First-principles data

Task: estimate the rev-vdW-DF2 result for ruthenium zirconium germanide (Ru2ZrGe) in P4/mmm, No. 123 (remark: doubtful: the cell and its end members may not have kept one structure).
Answer: alloy formation enthalpy from the Pm-3m parent compounds RuGe and RuZr -107.6 meV per atom